amorphous InGaZnO4, H atom (neighbours Zn at 1.66 Å (which has 3 O), In at 2.03 Å (5 O); nearest O at 2.49 and 2.69 Å) at an O vacancy holding one H (charge -1; as H on metal; the missing O was bonded to 2 In and 2 Zn; nearest metals Zn at 1.6 Å, Zn at 2.2 Å, In at 2.3 Å, In at 2.6 Å and Zn at 3.1 Å) by HSE06 on r2SCAN geometries (remark: such values missed their lab check, which had only other elements; a learned potential made the glass; it may ionize in a larger cell; metals trap two of the electrons, and in HSE06 such forms are almost never as stable as charge +1; includes a lasting rearrangement of the glass) -> quadrupole coupling C_Q of ²H 0.047 MHz, field-gradient asymmetry η 0.67
amorphous SiO₂ surface bearing 4.1 OH groups per nm², reaction O-SiH2(NEt2)* + H2O → O-SiH2(OH)* + HNEt2 (co-reactant's ligand exchange; following O-H* + SiH2(NEt2)2 → O-SiH2(NEt2)* + HNEt2; the grafted Si is bonded to one O of the surface), 1.45 nm² cell by r2SCAN+rVV10 (remark: one patch of a glass that a learned potential made) -> zero-point correction to the adsorption energy before reaction 0.11 eV, zero-point correction to the reaction energy (from the separated reactants to the separated products) 0.09 eV